- clean GaP(110) with adsorbed CO, molecularly adsorbed at 0.80 per nm²: r²SCAN+rVV10 deformation energy of the surface 0.08 eV, deformation energy of the adsorbate 0.00 eV, interaction energy of the deformed adsorbate and surface -0.60 eV, nonlocal dispersion term of the adsorption energy -0.12 eV, zero-point energy change on adsorption 0.05 eV, highest harmonic wavenumber of the adsorbate 2187 cm-1
- SiMe2(NMe2)2 adsorbed on chlorinated monoclinic HfO2(-111), with 2.3 terminal Cl and 6.9 bridging Cl per nm², molecularly adsorbed at 0.76 per nm²: r²SCAN+rVV10 deformation energy of the surface 0.01 eV, deformation energy of the adsorbate 0.02 eV, interaction energy of the deformed adsorbate and surface -0.56 eV, nonlocal dispersion term of the adsorption energy -0.42 eV
- RuCp2 adsorbed on AlN(0001), with OH on three in four of the top Al atoms and H2O on the rest, coverage 1.00 per nm², intact: r²SCAN+rVV10 (remark: the slab has an unscreened polarization field; the surface is metastable, as it has a lower form; a bond of the surface opens) deformation energy of the surface 0.02 eV, deformation energy of the adsorbate 0.00 eV, interaction energy of the deformed adsorbate and surface -0.58 eV, nonlocal dispersion term of the adsorption energy -0.39 eV
- HNMe2 adsorbed on bare Ni(100), coverage 1.04 per nm², intact: r²SCAN+rVV10 deformation energy of the surface 0.12 eV, deformation energy of the adsorbate 0.03 eV, interaction energy of the deformed adsorbate and surface -1.70 eV, nonlocal dispersion term of the adsorption energy -0.34 eV
- SiMe3(NMe2) adsorbed on β-Si3N4(0001) with 6.0 Si-H and 6.0 NH per nm², coverage 0.67 per nm², intact: r²SCAN+rVV10 deformation energy of the surface 0.01 eV, deformation energy of the adsorbate 0.03 eV, interaction energy of the deformed adsorbate and surface -0.61 eV, nonlocal dispersion term of the adsorption energy -0.39 eV
- acetylacetone (enol) adsorbed on bare amorphous Al2O3, molecularly adsorbed at 0.90 per nm²: r²SCAN+rVV10 (remark: one small patch, and a learned potential made the glass; at best metastable, as a reacted form is lower in r2SCAN+rVV10) deformation energy of the surface 1.40 eV, deformation energy of the adsorbate 4.32 eV, interaction energy of the deformed adsorbate and surface -7.91 eV, nonlocal dispersion term of the adsorption energy -0.35 eV
- AlMe2(OiPr) adsorbed on GaN(0001), with OH on three in four of the top Ga atoms and H2O on the rest, coverage 0.95 per nm², intact: r²SCAN+rVV10 (remark: the slab has an unscreened polarization field; the surface is metastable, as it has a lower form; at best metastable, as a reacted form is lower in r2SCAN+rVV10) deformation energy of the surface 2.47 eV, deformation energy of the adsorbate 1.16 eV, interaction energy of the deformed adsorbate and surface -5.80 eV, nonlocal dispersion term of the adsorption energy -0.49 eV
- NH2 on the fluorinated (0001) surface of wurtzite ZnO, bridging F density 5.6 nm⁻², molecularly adsorbed at 0.92 per nm²: r²SCAN+rVV10 (remark: the gap nearly closes, so it's sensitive to the cell and method; the slab has an unscreened polarization field) deformation energy of the surface 0.99 eV, deformation energy of the adsorbate 0.01 eV, interaction energy of the deformed adsorbate and surface -2.12 eV, nonlocal dispersion term of the adsorption energy -0.14 eV, zero-point energy change on adsorption 0.18 eV, highest harmonic wavenumber of the adsorbate 3499 cm-1
- MoCl5 adsorbed on the clean Al(111) surface, molecularly adsorbed at 0.91 per nm²: r²SCAN+rVV10 deformation energy of the surface 0.52 eV, deformation energy of the adsorbate 2.28 eV, interaction energy of the deformed adsorbate and surface -6.60 eV, nonlocal dispersion term of the adsorption energy -0.51 eV, zero-point energy change on adsorption 0.00 eV, highest harmonic wavenumber of the adsorbate 355 cm-1
- CoCp(CO)2 adsorbed on 4H-SiC(0001), with one H on each top Si atom, molecularly adsorbed at 1.02 per nm²: r²SCAN+rVV10 deformation energy of the surface 0.00 eV, deformation energy of the adsorbate 0.00 eV, interaction energy of the deformed adsorbate and surface -0.39 eV, nonlocal dispersion term of the adsorption energy -0.32 eV
- hexafluorobutadiene adsorbed on bare bixbyite Y2O3(111), coverage 0.52 per nm², intact: r²SCAN+rVV10 (remark: at best metastable, as a reacted form is lower in r2SCAN+rVV10) deformation energy of the surface 1.56 eV, deformation energy of the adsorbate 4.78 eV, interaction energy of the deformed adsorbate and surface -9.31 eV, nonlocal dispersion term of the adsorption energy -0.45 eV
- CO2 on Ge(100)-(2×1) where every dimer carries one OH on one atom and one H on the other, the OH always on the same side of the row, molecularly adsorbed at 0.78 per nm²: r²SCAN+rVV10 deformation energy of the surface 0.06 eV, deformation energy of the adsorbate 0.01 eV, interaction energy of the deformed adsorbate and surface -0.40 eV, nonlocal dispersion term of the adsorption energy -0.14 eV, zero-point energy change on adsorption 0.02 eV, highest harmonic wavenumber of the adsorbate 2403 cm-1